When monoclinic Ca2Na3O6Ta [C2/m] is calculated with HSE06, the calculated least direct gap is 6.04 eV, the calculated band gap with spin-orbit coupling is 5.94 eV and the calculated least direct gap with spin-orbit coupling is 6.03 eV.
When Sr3LaCr2O8 [Amm2] is calculated with HSE06, the calculated least direct gap is 1.98 eV.
When monoclinic Br2ClK [Cm] is calculated with HSE06, the calculated least direct gap is 3.49 eV, the calculated band gap with spin-orbit coupling is 3.02 eV and the calculated least direct gap with spin-orbit coupling is 3.40 eV.
When tetragonal Co2Ge4O12Zr [P4/nbm] is calculated with HSE06, the calculated least direct gap is 4.09 eV.
We ran r²SCAN+U on orthorhombic MnO8SbSn2 [Cmmm] and found that its calculated least direct gap is 1.16 eV and its calculated band gap with spin-orbit coupling is 1.05 eV.
We ran r2SCAN on orthorhombic lead chromate [Pnma] and found that its calculated least direct gap is 2.07 eV and its calculated band gap with spin-orbit coupling is 1.98 eV. In experiments on PbCrO4 (P21/c), the band gap is 2.3 eV.
We ran HSE06 on SnGeVO6 [P42nm] and found that its calculated least direct gap is 3.28 eV and its calculated band gap with spin-orbit coupling is 3.13 eV.
We ran r²SCAN+rVV10 on tetragonal CdCl5CsIn2 [I4/mcm] and found that its calculated least direct gap is 2.21 eV.